Simulation summary

Formula & System & Theory & Remark & Core-level S 2p3/2 binding energy (from the vacuum level of the adsorbate-free surface, calibrated to one measured line) [eV] \\
\hline
hydroxylated (0001) slab of wurtzite ZnO (bridging OH: 5.6 nm⁻²) & S atom (bonded to H and C, and to Zn of the surface; donating an H bond to O) of intact adsorbed EtSH, coverage 0.92 per nm² & r²SCAN ΔSCF on r²SCAN+rVV10 geometries & its lab check passed, but had no case like this; the slab has an unscreened polarization field; the slab's own field lowers the top's lines by roughly 0.2 eV against the substrate's; at best metastable, as a reacted form is lower; a bond of the surface opens & 167.32 \\
Ge(100)-(2×1) with every dimer capped by one SH and one H, the SH groups aligned on one side of the row & surface S atom (bonded to H and Ge, and to Al of the adsorbate; 0.2 Å below the adsorbate-free surface's top heavy atom) beside the adsorbed product of the step S-H* + AlMe3 → S-AlMe2* + CH4, coverage 0.78 per nm² & PBEsol ΔSCF on r²SCAN+rVV10 geometries & its lab check passed, but had no case like this; the product may have lower forms & 167.92 \\